{"formula": "Ca₂Ni₄GeP₃", "sg": "P4̄m2", "xc": "r²SCAN", "remark": "metallic, and in good metals electrons carry most of the heat", "B/G": 2.12, "longitudinal speed of sound [km/s]": 6.08, "vt [km/s]": 3.27, "average sound velocity [km/s]": 3.65, "T_Debye [K]": 445, "amorphous limit of the lattice thermal conductivity [W/m·K]": 1.2}
{"formula": "Sr₅Sn₄", "sg": "C2/m", "xc": "r²SCAN", "remark": "metallic, and in good metals electrons carry most of the heat", "B/G": 1.47, "longitudinal speed of sound [km/s]": 3.65, "vt [km/s]": 2.18, "average sound velocity [km/s]": 2.41, "T_Debye [K]": 218, "amorphous limit of the lattice thermal conductivity [W/m·K]": 0.41}
{"formula": "SrCa₂LaIr", "sg": "P4/mmm", "xc": "r²SCAN", "remark": "metallic, and in good metals electrons carry most of the heat", "B/G": 1.83, "longitudinal speed of sound [km/s]": 3.69, "vt [km/s]": 2.07, "average sound velocity [km/s]": 2.30, "T_Debye [K]": 206, "amorphous limit of the lattice thermal conductivity [W/m·K]": 0.39}
{"formula": "Sc₂Co₃Ni", "sg": "R3̄m", "xc": "r²SCAN", "remark": "metallic, and in good metals electrons carry most of the heat", "B/G": 2.30, "longitudinal speed of sound [km/s]": 5.81, "vt [km/s]": 3.05, "average sound velocity [km/s]": 3.41, "T_Debye [K]": 425, "amorphous limit of the lattice thermal conductivity [W/m·K]": 1.2}